1. Ga2PAs in P3m1: GW (G0W0 from PBEsol) calculated lowest direct band-gap energy E_dir 1.752 eV; vs experiment: GaP0.5As0.5 (alloy, F-43m): smallest direct gap 2.04 eV (polycrystal, 1e+17 carriers per cm³, 300 K, electroreflectance)
2. Al1 Ga1 N2 in P3m1, trigonal: HSE06@PBE calculated lowest direct band-gap energy E_dir 4.213 eV